Calculated properties

Calculations on CO2* → CO* + O* on Al/Co-terminated CoAl(110) with 6.6 CO per nm² already adsorbed (periodic surface cell of 0.91 square nanometres) with r2SCAN+rVV10//rev-vdW-DF2 (remark: the same calculation in rev-vdW-DF2 missed its lab check on clean surfaces' barriers; the layer rearranges into a higher form than its reference, and a lower one may exist; the slab's lower magnetic state isn't used) yield an activation barrier relative to the adsorbed reactant of 0.22 eV and a change in apparent activation energy relative to the clean surface, both measured from the gas phase of 0.14 eV. Calculations on interstitial Ru in α-Al2O3 (R-3c) (charge +3, spin 1/2, about C1 symmetry) with DD-PBE0 on HSE06 geometries yield a total spin population on the Al atoms of 0.01 electrons, a total spin population on the O atoms of 0.17 electrons and a total spin population on the Ru atoms of 0.82 electrons. Calculations on an ordered monolayer of the carboxylic acid C12H24O2 (R-COOH → RCOO* + ½ H2, R = undecyl) on bare NiAl(110) surface with rev-vdW-DF2 (remark: not checked against measurements; a small difference, which magnifies errors) yield a ΔE per added molecule (3.46 → 4.33 molecules/nm², ΔE < 0 favorable) of -2.7 eV. With rev-vdW-DF2, we obtain for the band of the symmetric C-H stretch of CH3 bonded to Si (3 modes per cell) at the reacting site before the step O-SiMe3* + SiCl4 → O-SiCl3* + SiMe3Cl (earlier: SiMe3(NMe2) binds at O-H and loses NMe2 as HNMe2) on α-cristobalite SiO2(101) with 4.9 single silanols per nm² (1.6 nm² cell) (remark: such values missed their lab check in r2SCAN+rVV10) an intensity-weighted band centre (harmonic) of 2931 cm-1. With ωB97M-V/C-PCM//B3LYP-D4 with no outer waters, we obtain for the aqueous equilibrium [V(H2O)6]³⁺ + NO3⁻ ⇌ [V(NO3)(H2O)5]²⁺ + H2O (ligand, in any protonation state: nitrate) (remark: the same calculation in ωB97M-V/SMD missed its lab check) a log10 K_assoc at T = 25 °C of 10.5. Calculations on an O atom (bonded to 1 Ga and 2 Zn at 1.81 to 1.99 Å) in amorphous Ga-Zn mixed oxide with a molar Ga-to-Zn ratio of 1:5 (quenched structure 3, no defects) with LAK on r2SCAN geometries (remark: such values missed their lab check; a learned potential made the glass) yield a ¹⁷O NMR quadrupolar coupling parameter C_Q of -3.82 MHz. Calculations on the gas-phase ligand exchange PtH(MeCp)(CH3)2 + SiH4 → PtH2(MeCp)(CH3) + SiH3CH3 with ωB97X-D3(BJ) yield a distance between the newly bonded Pt and H atoms in the first product of 1.55 Å, a first-product Mayer bond order for the newly created Pt–H bond of 0.87, a Hirshfeld partial charge on the Pt atom of the first product of 0.34 e, an interatomic distance R(Si-C) of the newly created bond in the second product of 1.87 Å, a second-product Mayer bond order for the newly created Si–C bond of 1.10 and a q_Hirshfeld(Si) in product 2 of 0.31 e. With r2SCAN+rVV10, we obtain for the etch step *ZnF2 + HF(g) → *ZnF2-F + H (on 1 O), where F is shared with Zn and Zn (HF splitting its H-F bond) on fluorinated ZnO(0001) (wurtzite) with a bridging-F coverage of 5.6 nm⁻² (lateral cell size: 1.08 nm²) (remark: the polar slab has an unscreened field) a vacuum-aligned HOMO level of the starting slab of -6.81 eV, a slab LUMO energy vs. vacuum before the reaction step of -5.22 eV, a highest occupied energy level of the slab relative to vacuum after the reaction step and removal of any gaseous product of -6.92 eV and a slab LUMO energy vs. vacuum after reaction, with any gas-phase product removed of -5.30 eV. Calculations on a Ga atom (bonded to 6 O; 3.90 Å from the defect) at an O vacancy holding one H (charge -1; as H on metal; the missing O was bonded to 1 In, 2 Ga and 1 Zn; nearest metals Ga at 1.8 Å, In at 1.9 Å, Ga at 2.3 Å, Zn at 2.3 Å and Ga at 3.5 Å) in amorphous phase of In-Ga-Zn-O with 3:2:1 cation stoichiometry with LAK on r2SCAN geometries (remark: such values missed their lab check; a learned potential made the glass; metals trap two of the electrons, and in HSE06 such forms are almost never as stable as charge +1) yield a ⁷¹Ga quadrupolar coupling constant C_Q of 16.5 MHz. With optB86b-vdW on r2SCAN geometries, we obtain for Pt migration by the vacancy mechanism in RhSi (Pnma) (on Si's site, paired with a vacancy of Si, axes b < a < c) (remark: not checked against measurements; an upper bound; activation energies built on it missed their lab check) a diffusion barrier along [010] of 0.62 eV, an upper bound on the migration barrier for three-dimensional diffusion of 1.85 eV and a highest transition-state energy among the impurity hops, referenced to the ground-state impurity–vacancy complex of 0.02 eV. With r2SCAN, we obtain for an In atom (bonded to 5 O; 3.91 Å from the defect) at an O vacancy holding one H (charge -1; as H on metal; the missing O was bonded to 2 In and 2 Zn; nearest metals Zn at 2.0 Å, In at 2.0 Å, Zn at 2.2 Å, In at 2.4 Å and Zn at 3.1 Å) in amorphous In-Ga-Zn oxide (In:Ga:Zn = 5:1:6) (remark: such values missed their lab check, which had only other elements; a learned potential made the glass; it may ionize in a larger cell; metals trap two of the electrons, and in HSE06 such forms are almost never as stable as charge +1) an indium-115 quadrupolar coupling C_Q of -123 MHz and an asymmetry parameter of the nuclear quadrupole interaction of 0.67. With rev-vdW-DF2, we obtain for c-[C(CHCH)CHCHCHCH]* → CHCHCHCHCCHCH* on Rh(100) a carbon–carbon distance in the transition structure (bond being broken) of 2.01 Å, a magnitude of the TS imaginary frequency with the slab atoms held fixed of 400 cm-1, a q_ads(TS), net Bader charge of -0.54 e and a ZPVE correction to the forward barrier height of -0.07 eV. With RPBE//rev-vdW-DF2, we obtain for the reaction CH3CH2CH2CH2* → CH3CH2CHCH2* + H* on Ir(100) (remark: not checked against measurements) a ΔE_rxn (species adsorbed separately) of -0.38 eV. With r2SCAN+rVV10, we obtain for La,W-codoped polar orthorhombic ZrO2 (Pca2₁) with 12.5% La and 6.25% W on the cation sites (zero stress, single Zr26La4W2O64 SQS, lowest-energy unconstrained switching path found, 32 f.u. reversed) (remark: not checked against measurements; the path passes a structure below both polar states; its saddle is one of uniform reversal) a polarisation switching barrier of 4.0 meV per formula unit. Calculations on a surface In atom (bonded to 3 P, and to O of the adsorbate; 0.4 Å below the adsorbate-free surface's top heavy atom) beside intact adsorbed hexafluoroacetylacetone (enol) on bare InP(110) surface (coverage 0.68 × 10¹⁴ cm⁻²) with PBEsol ΔSCF on r2SCAN+rVV10 geometries (remark: its lab check passed, but had no case like this) yield an In 3d5/2 relative binding energy (substrate line set to zero) of -0.19 eV. Calculations on the reaction SiBrCl3* → SiCl3* + Br* on Si-terminated ZrSi2(021) (axes c < a < b) with rev-vdW-DF2 (remark: this method missed its lab check; DFT didn't follow the whole path) yield an activation barrier relative to the adsorbed reactant of 0.22 eV and an E_a,app (from the gas-phase reactant) of -0.18 eV.